DFT results

According to r2SCAN + Landauer transport, H at the Σ5 (310)[001] symmetric tilt grain boundary in fcc Cu (interstitial, 2.47 solute atoms per nm²) (remark: this method missed its lab check on pure metals' clean boundaries; may not be converged) has a solute-induced increase in specific grain boundary resistance of 0.054 fΩ m², a RA product of 0.206 fΩ m², a mean probability of electron backscattering at the interface of 19.1 % and a G/A (Landauer) of 0.9257 ×10¹⁵ S/m².